Q: What does DFT (r2SCAN) give for an O atom (bonded to 1 In and 2 Ga; to 1 In, 2 Ga and 1 Zn without the defect; 3.87 Å from the defect) at interstitial H (charge -1; as a hydroxyl; nearest metals Zn at 2.4 Å, Ga at 2.5 Å, Ga at 2.5 Å, In at 2.7 Å and Zn at 3.2 Å) in non-crystalline InGaZnO4 (remark: not checked against measurements; a learned potential made the glass; metals trap two of the electrons, and in HSE06 such forms are almost never as stable as charge +1; includes a lasting rearrangement of the glass; without the cell's charged background, about 0.2 eV higher per unit of positive charge; with the core hole its sign may differ)?
A: The initial-state ΔBE(O 1s) vs. the O mean in the defect-free film is 0.24 eV and the O 1s binding energy shift in the initial-state approximation, relative to the same atom without the defect is 0.31 eV.